{"formula": "interstitial O near the interface of SiO2 on the polar faces of 4H-SiC (model 3)", "case": "5.6 Å into the 4H-SiC from interface 1, the Si face, (0001), of 4H-SiC against SiO2, bonded to 1 C + 2 Si at charge +2, bonded to 4 Si at charge -2", "xc": "HISS", "remark": "one site in one model; one charge is only metastable; its depth differs with its charge; the same calculation in HSE06 missed its lab check", "E_t − E_v (+2/+1), 4H-SiC [eV]": -0.20}